DFT results

compound & case & theory & remark & result \\
\hline
HCHO* → CH2* + O* step on the (0001) facet of Ru precovered with 0.6 p-cymene per nm² & 1.59 nm² cell, cymene: p-cymene & harmonic transition-state theory on r2SCAN+rVV10//rev-vdW-DF2 & the same calculation in rev-vdW-DF2 missed its lab check on clean surfaces' barriers & log10 of the forward rate constant in s⁻¹ (200 °C) 3.2; log10 of the forward rate constant in s⁻¹ (300 °C) 5.0; log10 of the forward rate constant in s⁻¹ (400 °C) 6.3; log10 of the backward rate constant in s⁻¹ (300 °C, per site at unit coverages) -7.1 \\
decomposition of surface-bound RhH(PF3)4 to surface-bound Rh(PF3)4 and H on Rh(111) with 1.9 coadsorbed PF3 per nm² & 1.57 nm² cell & harmonic transition-state theory on RPBE//rev-vdW-DF2 & may be too fast, as any rise to the separated fragments isn't counted; the reactant is unbound in this method, so this means little & log10 of the forward rate constant in s⁻¹ (200 °C) 11.7; log10 of the forward rate constant in s⁻¹ (300 °C) 11.9; log10 of the forward rate constant in s⁻¹ (400 °C) 12.1 \\
the reaction Ir(acac)(CO)2* → Ir(CO)2* + acac* on Ir(111) precovered with 5.0 C2H5 per nm² & 1.61 nm² cell, acac: acetylacetonate & harmonic transition-state theory on optB88-vdW//rev-vdW-DF2 & the same calculation in rev-vdW-DF2 missed its lab check on clean surfaces' barriers; DFT didn't follow the whole path; may be too fast, as any rise to the separated fragments isn't counted & log10 of the forward rate constant in s⁻¹ (200 °C) -22.6; log10 of the forward rate constant in s⁻¹ (300 °C) -16.6; log10 of the forward rate constant in s⁻¹ (400 °C) -12.4; log10 of the reaction probability per collision from the gas (300 °C, if the layer doesn't block it) -24.3 \\
MoCl5* + Si* → MoCl4* + SiCl* over Mo(321) at an Si precoverage of 5.4 per nm² & 1.11 nm² cell & harmonic transition-state theory on optB88-vdW//rev-vdW-DF2 & the same calculation in rev-vdW-DF2 missed its lab check on clean surfaces' barriers; an adsorbed state may be short-lived; it may split as it lands; a lower minimum lies just before the saddle; may be too fast, as any rise to the separated fragments isn't counted & log10 of the forward rate constant in s⁻¹ (200 °C, per site at unit coverages) 12.7; log10 of the forward rate constant in s⁻¹ (300 °C, per site at unit coverages) 12.6; log10 of the forward rate constant in s⁻¹ (400 °C, per site at unit coverages) 12.6 \\